First-principles data

HfZrN2 in P-6m2, (11-20) surface, 9.4 Å film | PET-OMat-S (machine-learned potential) | surface energy γ 1.93 J/m^2
TiHfGe₂O₈ in Immm | PBE+U | CBM effective mass 0.43 m_e
Al₂Ga₄Sb₃As₃ in Cm, (010)-oriented surface, 6.3 Å film | GGA-PBE | electron affinity 4.62 eV
LiZnP in F-43m, Pb substituting for Li, 1 in 16 | r²SCAN | lattice constant a 5.781 Å | ⟨dNN⟩ (dopant site, 4-fold coordination) 2.728 Å | relative change in mean atomic volume 4.164 %
Sn3S4Se2 in C2/m | PET-MAD-S 1.6+D3(BJ) (machine-learned potential) | formation energy -0.54 eV/atom
sulphur (S) in Cmmm, (001)-oriented surface, 7.7 Å film | DFT-LDA | work function 4.88 eV; vs expt.: S (Fddd): work function 5.4 eV
ilmenite-type lithium tantalate | GGA-PBEsol | ε(0) 19.6; vs expt.: LiTaO3 (trigonal, R3c): static permittivity 43 (single crystal)
GeSb₂Se₄, atomically thin sheet | r2SCAN+rVV10 (remark: doubtful) | electron affinity 4.70 eV